At the PBEsol+U level, the Te_Ti defect in ilmenite nickel titanate (1 in 8) (remark: not the ground state) shows a M_tot per cell of 16 Bohr magnetons and a maximum spin magnetic moment on a single atom of 1.752 Bohr magnetons. At the HSE level, monoclinic Mg4SnSeS2Te2 in Pm, No. 6 shows a median photon energy hν for optical transitions of 4.636 eV. At the PET-OMAD-S (machine-learned potential) level, MgHfSn2 in R-3m shows a bulk modulus B0 of 75 GPa. At the r²SCAN level, monoclinic HfAg4Au4 in Cm, No. 8 shows a mean interatomic distance between gold and its 12 nearest neighbouring atoms of 2.939 Å and a mean interatomic distance between silver and its 12 nearest neighbouring atoms of 2.941 Å. At the r²SCAN level, the (10-11) rhombohedral Pd2Te3 surface in R-3m, No. 166 (14.3 Å film) shows a work function of 4.9 eV. At the BLYP level, the As_S defect (site 4 of 4) in weissbergite (thallium antimony sulfide) (1 in 16) (remark: doubtful) shows a M_tot per cell of 0.001 Bohr magnetons and a maximum spin magnetic moment on a single atom of 0.000 Bohr magnetons. At the MACE-MPA-0 (machine-learned potential) level, a neutral Zr vacancy in ZrTaCo4 in F-43m (24-atom cell, from the pure elements) shows a formation energy E_f of 2.6 eV. At the optB88-vdW level, a (001) surface slab of Ba3Pd3Cu (about 15 Å thick (on the ordered crystal's own axes), with Zn for the outermost Pd) shows a work function of 1.5 eV.